Calculated properties

When Pb5HgO6 (space group C2/m) is calculated with PBEsol, the enthalpy of formation is -0.9 eV/atom.
When Cd4Pd2GaAl intermetallic (space group #187) (under biaxial strain of -2.4% in the (0001) plane) is calculated with r²SCAN+rVV10, the density of states within about 0.2 eV of the Fermi energy is 0.192 states/eV per atom.
When WO3 (tungsten oxide) (space group #60) (under biaxial strain of -1% in the (001) plane) is calculated with r2SCAN, the strain-induced change in total energy is 0.394 meV per atom and the half-trace of the in-plane stress tensor (compression negative) is -0.817 GPa.
We ran rVV10 on LiHfRhPb intermetallic (space group #216) and found that its conduction-band effective mass is 2.58 m₀.
When ZrIr2Co intermetallic (space group #123) (under biaxial strain of -1.2% in the (100) plane) is calculated with LDA, the avg. Fermi velocity v_F is 3.825 10⁵ m/s, the strain-induced change in total energy is 5.513 meV per atom and the half-trace of the in-plane stress tensor (compression negative) is -5.362 GPa.
When Ru3PtNi2 intermetallic (space group #156) is calculated with HSE06, the total magnetic moment per atom is 0.5 μ_B/atom.
When CrRh (space group R-3m) is calculated with r2SCAN (remark: not the ground state; doubtful), the polycrystalline P-wave velocity is 6.774 km/s, the transverse wave speed c_T in a polycrystalline solid is 3.650 km/s and the elastic Debye temperature θ_D is 520.6 K.
When La3Ru2Ge3 (lanthanum ruthenium germanide) (space group #12) (under biaxial strain of -2% in the (010) plane) is calculated with r2SCAN, the a-axis length is 15.98 Å, the unit-cell edge length b is 4.535 Å, the c lattice constant is 5.149 Å, the volumetric mass density is 7.590 g/cm^3, the avg. NN distance r_NN is 2.703 Å and the shortest Ge–neighbor distance in the first coordination shell is 2.456 Å.
When SnGeSi6 (space group #82) (under biaxial strain of +2.4% in the (100) plane) is calculated with r2SCAN, the conduction-band effective mass is 0.27 m₀.
When CaAlCuS3 (calcium aluminum copper sulfide) (space group #63) is calculated with PBEsol (remark: doubtful), the conduction-band effective mass is 0.61 m₀.
When Cs2GeCl2At2 (space group #139) is calculated with TASK, the orientationally averaged effective hole mass (harmonic average) is 0.535 m₀.
We ran r2SCAN on MgRhCo2C (magnesium rhodium cobalt carbide) (space group #123) ((001) plane strained biaxially by +2.25%, remaining dimensions unchanged) (remark: doubtful) and found that its strain-induced change in total energy is 13.96 meV per atom and its half-trace of the in-plane stress tensor (compression negative) is 8.394 GPa.
When TiNi7 intermetallic (space group #187) is calculated with SevenNet-l3i5 (machine-learned potential), the average volume per atom is 11 Å3/atom.
When MgMnRu4Ga2 intermetallic (space group #123) (P4/mmm ordering, 33% unlike pairs) is calculated with OFR2 (remark: doubtful: it includes the strain energy of another functional's geometry), the energy per atom referenced to the P4/mmm-ordered phase with 100% unlike pairs is 44.89 meV per atom.
When VIn3O6 (vanadium indium oxide) (space group #146) (antiferromagnetic order between adjacent (10-10) planes) is calculated with mBEEF, the total magnetic moment per atom is 0.0 μ_B/atom.
When Bi4Se7S (space group Cm) (-0.8% uniaxial strain along [010]) is calculated with HSE06+D3(BJ), the computed bandgap is 1.3 eV.